Calculations on ZnGeN2 in R3m with PBEsol yield a ΔE$_{f}$ of -0.14 eV atom⁻¹. Calculations on Ge1 Pb1 S1 Te1 in R3m, No. 160 with r2SCAN yield a ΔE$_{f}$ of -0.31 eV atom⁻¹.